Simulation summary

Formula, Symmetry, System, Method, Frequency of the lowest Γ-point optical mode (negative values denote imaginary frequencies) [cm^-1]
BaSiN2, I-42d, +2.4% biaxial strain in the (110) plane, HSE06 hybrid DFT, 53.05